Computed values

At the r2SCAN meta-GGA level, HgCd4STe4 (#160) shows a direction-averaged hole mass m_h (harmonic mean) of 0.122 m_0, a G_H of 14.24 GPa, a VRH Young's modulus of 38.44 GPa, an elastic stiffness coefficient c11 of 65.48 GPa and an elastic stiffness coefficient c12 of 32.60 GPa.
At the DFT-LDA level, TeI4 (tellurium tetraiodide) (#141) (under biaxial strain of +2.4% in the (001) plane) (remark: doubtful) shows a direction-averaged hole mass m_h (harmonic mean) of 2.120 m_0.